| formula | case | method | remark | log10 of the rate constant of crossing the barrier in s⁻¹ (from the adsorbed state, 300 °C) | log10 of the rate constant of crossing the barrier in s⁻¹ (from the adsorbed state, 400 °C) |
|---|---|---|---|---|---|
| (101) face of α-cristobalite (SiO2) bearing 4.9 single silanols (≡Si–OH) per square nanometre | reaction O-SiH2(NHtBu)* + H2O2 → O-SiH(NHtBu)(OH)* + H2O (oxidant's insertion; following O-H* + SiH2(NHtBu)2 → O-SiH2(NHtBu)* + tBuNH2; the grafted Si is bonded to one O of the surface), 1.63 nm² surface cell | transition-state theory on RPBE//r2SCAN+rVV10 | not checked against measurements | 2.2 | 3.6 |